Computed values

Within r²SCAN, GaHg2AgS2Se2 in Cm, no. 8 is found to have a theoretical smallest valence-to-conduction band gap at the same k-point of 0.195 eV.
Within HSE06, Hf6Bi2As in P-62m is found to have an enthalpy of formation of -0.43 eV atom⁻¹.
Bi2CuAu2Co in C2/m, no. 12 was studied in SOGGA, where its net spin moment equals 0.00 Bohr magnetons per atom.
Within HSEsol, stannite-type ZnAg2GeS4 is found to have a theoretical smallest valence-to-conduction band gap at the same k-point of 1.622 eV. When ZnAg2GeS4 (I-42m) is measured, the band gap is 2.5 eV (tetragonal).
Within rMS-RPBEl, AgVS2 in P63/mmc is found to have a density of states within about 0.2 eV of the Fermi energy of 0.519 states/eV per atom.
FeMn3B3C in Pm, no. 6 was studied in HSE06 (remark: doubtful: it relaxed to a cell whose proportions differ from the given one's by over 8%), where its density of states within about 0.2 eV of the Fermi energy equals 0.214 states/eV per atom, its spin polarisation near the Fermi level equals -4.28 % and its maximum spin magnetic moment on a single atom equals 3.435 Bohr magnetons.
GeSiC in Ima2, no. 46 was studied in GFN1-xTB (tight binding), where its density of states within about 0.2 eV of the Fermi energy equals 0.409 states/eV per atom.
Cu3Y3CdMg2 in Amm2, no. 38 was studied in HSE06, where its V/N equals 21.5 Å3/atom.
V3TaO8 in R-3, no. 148 (constrained to the TaIr3O8 lattice) was studied in PBEsol, where its transverse wave speed cT in a polycrystalline solid equals 3.558 km/s and its elastic-constant Debye temperature TD equals 554.0 K.
Within WC, PtCo3Fe2 in P-3m1, no. 164 is found to have a density of states within about 0.2 eV of the Fermi energy of 0.929 states/eV per atom, a spin polarisation near the Fermi level of -37.37 % and a maximum spin magnetic moment on a single atom of 2.617 Bohr magnetons.
Within rev-vdW-DF2, SiSb4Se7 in P-3m1, no. 164 is found to have an enthalpy of formation of -0.22 eV atom⁻¹.
Y4Sb3S in Pmm2, no. 25 (under biaxial strain of +1% in the (100) plane) was studied in r²SCAN, where its lattice parameter along the a axis equals 4.228 Å, its lattice parameter b equals 7.365 Å, its unit-cell parameter c equals 7.455 Å, its crystallographic density Dx equals 5.386 g/cm^3, its average nearest-neighbor distance ⟨dNN⟩ equals 3.048 Å and its shortest center-to-vertex distance in the Y coordination polyhedron equals 3.025 Å.